Computed values

crystal & system & theory & remark & result \\
\hline
gaseous SnH3F⁺ & doublet, rearranged, cation of: fluorotrihydridotin & ωB97X-D3(BJ) & - & d$_{min}$(Sn–H) 1.706 Å; Sn–F interatomic distance 2.332 Å \\
gaseous SnH3(SH)⁻ & doublet, anion of: trihydrido(sulfanyl)tin & ωB97X-D3(BJ) & - & shortest centre–ligand Sn–H bond distance 1.748 Å; longest Sn–H distance from the central atom to a ligand 1.826 Å; Sn–S interatomic distance 2.717 Å; minimum H-Sn-H angle 97 °; ∠(H–Sn–H)_max 101 °; θ$_{min}$(H–Sn–S) 91 ° \\
gaseous SnH2(NH3)⁻ & doublet, in loosely held pieces, anion of: amminedihydridotin & ωB97X-D3(BJ) & - & d$_{min}$(Sn–H) 1.800 Å; Sn–N interatomic distance 3.946 Å \\
gaseous SnH3Cl⁺ & doublet, cation of: chlorotrihydridotin & ωB97X-D3(BJ) & - & shortest centre–ligand Sn–H bond distance 1.672 Å; longest Sn–H distance from the central atom to a ligand 1.834 Å; Sn–Cl interatomic distance 2.353 Å; θ$_{min}$(Cl–Sn–H) 60 °; largest ∠Cl–Sn–H 111 °; minimum H-Sn-H angle 111 ° \\
gaseous SnH2(NH2)⁻ & singlet, anion of: amidodihydridotin & ωB97X-D3(BJ) & - & shortest centre–ligand Sn–H bond distance 1.794 Å; longest Sn–H distance from the central atom to a ligand 1.814 Å; Sn–N interatomic distance 2.145 Å; H–Sn–H angle 92 °; θ$_{min}$(H–Sn–N) 94 °; largest ∠H–Sn–N 98 ° \\
gaseous SnH2(C2H4)⁻ & doublet, in loosely held pieces, anion of: (ethylene)dihydridotin & ωB97X-D3(BJ) & - & d$_{min}$(Sn–H) 1.798 Å; d$_{min}$(Sn–C) 4.441 Å \\
gaseous SnH3(NEt2) & name: (diethylamido)trihydridotin & ωB97X-D3(BJ) & - & shortest centre–ligand Sn–H bond distance 1.703 Å; longest Sn–H distance from the central atom to a ligand 1.714 Å; Sn–N interatomic distance 2.025 Å; minimum H-Sn-H angle 109 °; ∠(H–Sn–H)_max 111 °; θ$_{min}$(H–Sn–N) 105 ° \\
gaseous SnH3(NEt2)⁻ & doublet, anion of: (diethylamido)trihydridotin & ωB97X-D3(BJ) & the ion is at best metastable & shortest centre–ligand Sn–H bond distance 1.753 Å; longest Sn–H distance from the central atom to a ligand 1.859 Å; Sn–N interatomic distance 2.273 Å; minimum H-Sn-H angle 95 °; ∠(H–Sn–H)_max 103 °; θ$_{min}$(H–Sn–N) 89 ° \\
gaseous SnH3Br⁻ & doublet, anion of: bromotrihydridotin & ωB97X-D3(BJ) & - & shortest centre–ligand Sn–H bond distance 1.737 Å; longest Sn–H distance from the central atom to a ligand 1.804 Å; Sn–Br interatomic distance 2.869 Å; θ$_{min}$(Br–Sn–H) 95 °; largest ∠Br–Sn–H 156 °; minimum H-Sn-H angle 100 ° \\